Q: What does HSE give for a (001) slab of NbRhPt₃ (Cmcm) (3.9 Å thick film)?
A: The work function is 5.04 eV.

Q: What does r²SCAN give for a (101) slab of V₈Au (I4/mmm) (8.7 Å thick film)?
A: The density of states within about 0.2 eV of the Fermi level is 1.323 states/eV per atom.

Q: What does r²SCAN give for ZrTi₃PdAu (I4/mmm)?
A: The formation energy is -0.40 eV/atom.

Task: estimate the HISS result for a (100) thin film of LaTaGe (≈8-Å-thick layer, indices in the ordered crystal's lattice basis) (remark: doubtful: this k-mesh is coarse for a metal).
Answer: work function 3.38 eV